{"compound": "beta-GaSe", "system": "+1.5% strain applied along the [1-100] axis", "measured": "unstrained GaSe (hexagonal, P63/mmc): band gap = 2.09 eV", "method": "HSE06+D3", "calculated bandgap [eV]": 1.78}